{"compound": "gaseous MoCpF", "system": "name: (cyclopentadienyl)fluoromolybdenum", "method": "binary-encounter-Bethe (BEB) theory on G0W0 levels//ωB97X-D3(BJ)", "remark": "not checked against measurements", "total electron-impact ionization cross section at 50 eV [Å²]": 18.2, "total electron-impact ionization cross section at 70 eV [Å²]": 19.2, "total electron-impact ionization cross section at 100 eV [Å²]": 18.8, "total electron-impact ionization cross section at 200 eV [Å²]": 15.1, "total electron-impact ionization cross section at 500 eV [Å²]": 8.97, "total electron-impact ionization cross section at 1000 eV [Å²]": 5.46}
{"compound": "gaseous Pt(MeCp)Me", "system": "name: methyl(methylcyclopentadienyl)platinum", "method": "binary-encounter-Bethe (BEB) theory on G0W0 levels//ωB97X-D3(BJ)", "remark": "not checked against measurements; a ground state's spin is unsure", "total electron-impact ionization cross section at 50 eV [Å²]": 26.0, "total electron-impact ionization cross section at 70 eV [Å²]": 27.0, "total electron-impact ionization cross section at 100 eV [Å²]": 26.0, "total electron-impact ionization cross section at 200 eV [Å²]": 20.4, "total electron-impact ionization cross section at 500 eV [Å²]": 11.9, "total electron-impact ionization cross section at 1000 eV [Å²]": 7.22}
{"compound": "gaseous MoO(acac)", "system": "name: (acetylacetonato)oxomolybdenum", "method": "binary-encounter-Bethe (BEB) theory on G0W0 levels//ωB97X-D3(BJ)", "remark": "not checked against measurements; a ground state's spin is unsure", "total electron-impact ionization cross section at 50 eV [Å²]": 22.0, "total electron-impact ionization cross section at 70 eV [Å²]": 23.4, "total electron-impact ionization cross section at 100 eV [Å²]": 23.1, "total electron-impact ionization cross section at 200 eV [Å²]": 18.8, "total electron-impact ionization cross section at 500 eV [Å²]": 11.3, "total electron-impact ionization cross section at 1000 eV [Å²]": 6.88}
{"compound": "gaseous W(NH2)", "system": "name: amidotungsten", "method": "binary-encounter-Bethe (BEB) theory on G0W0 levels//ωB97X-D3(BJ)", "remark": "not checked against measurements; a ground state's spin is unsure", "total electron-impact ionization cross section at 50 eV [Å²]": 10.7, "total electron-impact ionization cross section at 70 eV [Å²]": 10.6, "total electron-impact ionization cross section at 100 eV [Å²]": 9.87, "total electron-impact ionization cross section at 200 eV [Å²]": 7.49, "total electron-impact ionization cross section at 500 eV [Å²]": 4.29, "total electron-impact ionization cross section at 1000 eV [Å²]": 2.57}
{"compound": "gaseous Cu(NHMe)", "system": "name: (methylamido)copper", "method": "binary-encounter-Bethe (BEB) theory on G0W0 levels//ωB97X-D3(BJ)", "remark": "not checked against measurements", "total electron-impact ionization cross section at 50 eV [Å²]": 9.34, "total electron-impact ionization cross section at 70 eV [Å²]": 10.1, "total electron-impact ionization cross section at 100 eV [Å²]": 10.2, "total electron-impact ionization cross section at 200 eV [Å²]": 8.93, "total electron-impact ionization cross section at 500 eV [Å²]": 5.88, "total electron-impact ionization cross section at 1000 eV [Å²]": 3.78}
{"compound": "gaseous Ga(SiH3)", "system": "name: (silyl)gallium", "method": "binary-encounter-Bethe (BEB) theory on G0W0 levels//ωB97X-D3(BJ)", "remark": "not checked against measurements", "total electron-impact ionization cross section at 50 eV [Å²]": 9.18, "total electron-impact ionization cross section at 70 eV [Å²]": 9.04, "total electron-impact ionization cross section at 100 eV [Å²]": 8.32, "total electron-impact ionization cross section at 200 eV [Å²]": 6.26, "total electron-impact ionization cross section at 500 eV [Å²]": 3.69, "total electron-impact ionization cross section at 1000 eV [Å²]": 2.29}
{"compound": "gaseous LuCl2", "system": "name: lutetium dichloride", "method": "binary-encounter-Bethe (BEB) theory on G0W0 levels//ωB97X-D3(BJ)", "remark": "not checked against measurements", "total electron-impact ionization cross section at 50 eV [Å²]": 11.1, "total electron-impact ionization cross section at 70 eV [Å²]": 11.6, "total electron-impact ionization cross section at 100 eV [Å²]": 11.2, "total electron-impact ionization cross section at 200 eV [Å²]": 9.00, "total electron-impact ionization cross section at 500 eV [Å²]": 5.65, "total electron-impact ionization cross section at 1000 eV [Å²]": 3.67}
{"compound": "gaseous Co(MeCp)(chd)", "system": "name: (1,3-cyclohexadiene)(methylcyclopentadienyl)cobalt", "method": "binary-encounter-Bethe (BEB) theory on Hartree-Fock orbitals with an ωB97M-V threshold", "remark": "not checked against measurements; its ionization threshold is unsure", "total electron-impact ionization cross section at 50 eV [Å²]": 27.2, "total electron-impact ionization cross section at 70 eV [Å²]": 29.4, "total electron-impact ionization cross section at 100 eV [Å²]": 29.3, "total electron-impact ionization cross section at 200 eV [Å²]": 24.2, "total electron-impact ionization cross section at 500 eV [Å²]": 14.7, "total electron-impact ionization cross section at 1000 eV [Å²]": 9.07}
{"compound": "gaseous MoCpBr2", "system": "name: dibromo(cyclopentadienyl)molybdenum", "method": "binary-encounter-Bethe (BEB) theory on G0W0 levels//ωB97X-D3(BJ)", "remark": "not checked against measurements", "total electron-impact ionization cross section at 50 eV [Å²]": 25.6, "total electron-impact ionization cross section at 70 eV [Å²]": 26.2, "total electron-impact ionization cross section at 100 eV [Å²]": 24.9, "total electron-impact ionization cross section at 200 eV [Å²]": 19.1, "total electron-impact ionization cross section at 500 eV [Å²]": 11.0, "total electron-impact ionization cross section at 1000 eV [Å²]": 6.59}
{"compound": "gaseous ZrH2", "system": "name: zirconium dihydride", "method": "binary-encounter-Bethe (BEB) theory on G0W0 levels//ωB97X-D3(BJ)", "remark": "not checked against measurements", "total electron-impact ionization cross section at 50 eV [Å²]": 7.71, "total electron-impact ionization cross section at 70 eV [Å²]": 7.52, "total electron-impact ionization cross section at 100 eV [Å²]": 6.90, "total electron-impact ionization cross section at 200 eV [Å²]": 5.09, "total electron-impact ionization cross section at 500 eV [Å²]": 2.85, "total electron-impact ionization cross section at 1000 eV [Å²]": 1.69}
{"compound": "gaseous CrF", "system": "name: chromium monofluoride", "method": "binary-encounter-Bethe (BEB) theory on G0W0 levels//ωB97X-D3(BJ)", "remark": "not checked against measurements", "total electron-impact ionization cross section at 50 eV [Å²]": 5.21, "total electron-impact ionization cross section at 70 eV [Å²]": 5.71, "total electron-impact ionization cross section at 100 eV [Å²]": 5.86, "total electron-impact ionization cross section at 200 eV [Å²]": 5.19, "total electron-impact ionization cross section at 500 eV [Å²]": 3.39, "total electron-impact ionization cross section at 1000 eV [Å²]": 2.15}
{"compound": "gaseous Ru(dmae)", "system": "name: (2-dimethylaminoethoxo)ruthenium", "method": "binary-encounter-Bethe (BEB) theory on G0W0 levels//ωB97X-D3(BJ)", "remark": "not checked against measurements; a ground state's spin is unsure", "total electron-impact ionization cross section at 50 eV [Å²]": 25.4, "total electron-impact ionization cross section at 70 eV [Å²]": 26.5, "total electron-impact ionization cross section at 100 eV [Å²]": 25.6, "total electron-impact ionization cross section at 200 eV [Å²]": 20.3, "total electron-impact ionization cross section at 500 eV [Å²]": 12.0, "total electron-impact ionization cross section at 1000 eV [Å²]": 7.25}